First-principles data

Crystal; Theory; Longest intra-adsorbate Mo-C bond length [Å]; d_max(C-C) within the adsorbate [Å]
Mo(C6H6)2–MoSi2(110) adsorption system (tetragonal substrate, molybdenum/silicon surface termination); rev-vdW-DF2; 2.29; 1.44